Simulation summary

Calculations on Cs$_2$KHS$_2$O$_8$ (C2/m) with DD-r2SCANH+SOC yield a theoretical minimum direct band gap of 9.967 eV.
Calculations on tetragonal Fe6NiPtN2 (P4/mmm, No. 123) (P4/mmm order with 67% unlike pairs) with r2SCAN yield an atomic volume of 11.1 Å3/atom.
Calculations on Pb4SnSTe4 (I4/mmm) with HSE06 yield an atomic volume of 32.8 Å3/atom.
Calculations on AgHgPS$_2$O$_2$ (C2) with DD-RSH-CAM yield a theoretical minimum direct band gap of 4.049 eV.
Calculations on Ge$_2$SiC (R-3m) (1 GPa) with GFN1-xTB (tight binding) yield a density of states within about 0.2 eV of the Fermi energy of 0.509 states/eV per atom.
Calculations on Ga$_5$H$_9$ (I4mm) (0.5 GPa) with HSE06+D3 yield a theoretical band gap of 3.19 eV.
Calculations on TaRuGe (P-6m2) with WC yield a ΔH$_f$ of -0.34 eV/atom.
Calculations on Ba$_3$NiN$_2$O (P4/mmm) with r2SCAN yield a magnetic moment per atom of 0.29 Bohr magnetons per atom.
With PBEsol, we obtain for Lu3AlO6 (R3) (at 9 GPa) (remark: doubtful) a hole effective mass (harmonic mean over directions) of 1.350 m₀.
Calculations on InRu$_2$P (Cmcm) with LDA (remark: doubtful: it includes the strain energy of another functional's geometry) yield a ΔH$_f$ of -0.33 eV/atom.
With r2SCAN+rVV10, we obtain for ordered Sn$_{0.5}$Ge$_{0.5}$Se (Pm) (-1.5% strain applied along the [010] axis) an atomic volume of 25.5 Å3/atom.
Calculations on LiAlSiGeO$_6$ (P2) (+1% (010) biaxial strain) with PET-OMat-S (machine-learned potential) yield an atomic volume of 14.3 Å3/atom.
With PBEsol, we obtain for Cd$_6$S$_5$Se (R3m) an atomic volume of 25.4 Å3/atom.
With r2SCAN+rVV10, we obtain for Ta$_2$Sn$_3$S$_{10}$ (P-3m1) (with the lattice vectors of Ta$_2$Sn$_3$Se$_{10}$) a density of states within about 0.4 eV of the Fermi energy of 0.319 states/eV per atom.
Calculations on YBrClI (P-1) (+1% uniaxial strain along [010], other dimensions held) with r2SCAN+D3(BJ) yield an avg. NN distance r$_{NN}$ of 2.863 Å, a minimum distance from Cl to its nearest neighbors of 2.711 Å and a maximum first-shell Cl–neighbour separation r$_{max}$ of 3.465 Å.
With optPBE-vdW, we obtain for orthorhombic Mo2 Te8 Ti1 W1 (Imm2, orthorhombic) a theoretical band gap of 0.00 eV.
With SCAN, we obtain for ScAl3BN5 (Cm) a theoretical minimum direct band gap of 2.969 eV.
With PET-OMAD-S (machine-learned potential), we obtain for Na$_2$CaGe (Fm-3m) a C11 of 21.33 GPa, a C12 of 26.28 GPa and a C44 of 28.48 GPa.
With PBEsol, we obtain for In$_4$AlAs$_2$Sb$_3$ (Imm2) a bulk modulus B of 49 GPa.
Calculations on Ba$_2$CaSeO$_6$ (Fm-3m) with PBEsol yield an atomic volume of 13.6 Å3/atom.
Calculations on InAl$_2$C (P6$_3$/mmc) with OFR2 yield a theoretical band gap of 0.00 eV.
Calculations on 1T-NbTe2 (P-3m1) (-2.4% uniaxial strain along [11-20]) with optB88-vdW yield a density of states within about 0.2 eV of the Fermi energy of 0.700 states/eV per atom, an average band velocity magnitude at E$_F$ of 4.084 10⁵ m/s, an energy relative to the unstrained structure of 4.401 meV atom⁻¹ and a σ (uniaxial, tension positive) of -2.104 GPa.
Calculations on V3B2 (P4/mbm) with vdW-DF-cx yield a density of states within about 0.2 eV of the Fermi energy of 0.371 states/eV per atom.
With r2SCAN, we obtain for YAlPAs (Cm) a density of 3.924 g cm⁻³, an avg. NN distance r$_{NN}$ of 2.457 Å, a lattice parameter a of 14.28 Å, a b-axis lattice constant of 4.040 Å, a unit-cell edge length c of 6.659 Å and an angle β between the conventional lattice vectors a and c of 102.3 degrees.
When Mn3C (Pnma) is measured, the formation enthalpy is -3.6 kcal/mol (298 K). With LDA, we obtain for trimanganese carbide (Mn$_3$C) (Pnma) (remark: doubtful: it includes the strain energy of another functional's geometry) a ΔH$_f$ of -0.18 eV/atom.
Calculations on InGaTeS (Cm) (50% unlike-species pairs, Cm ordering) with PET-OMat-S (machine-learned potential) (remark: doubtful: it includes the strain energy of another functional's geometry) yield a relative energy vs. the Pm ordering with 100% heteroatomic pairs of 26.62 meV atom⁻¹.
With PBEsol+DMFT, we obtain for VAu$_5$As (P4/mmm) (remark: not the ground state) a theoretical band gap of 0.00 eV.
Calculations on K$_2$PbSnGeSe$_4$ (Cm) with r2SCAN yield a strong-absorption onset (α = 10 μm⁻¹) of 1.637 eV, a reflectance R at λ = 589 nm of 30.66 %, an index of refraction at 589 nm of 3.328, an imaginary refractive index (589 nm) of 0.682, an index of refraction at 193 nm of 1.099 and an imaginary refractive index (193 nm) of 1.722.
With PET-OMat-S (machine-learned potential), we obtain for ordered In$_{0.6}$Al$_{0.4}$P (P4/mmm) a ΔH$_f$ of 0.07 eV/atom.
Calculations on C$_{28}$H$_{24}$N$_2$O$_4$S$_4$ (P-1) (3 GPa) with r2SCAN+D3(BJ) yield a lattice parameter a of 4.467 Å, a b-axis lattice constant of 10.54 Å, a unit-cell edge length c of 12.14 Å, a density of 1.769 g cm⁻³, an avg. NN distance r$_{NN}$ of 1.200 Å and a minimum distance from H to its nearest neighbors of 1.077 Å.
Calculations on Fe$_4$CoSi$_2$ (R-3m) with MACE-MPA-0 (machine-learned potential) yield a bulk modulus B of 166 GPa.
With PBEsol, we obtain for TiTa2Al2 (P4/mbm) an atomic volume of 16.5 Å3/atom.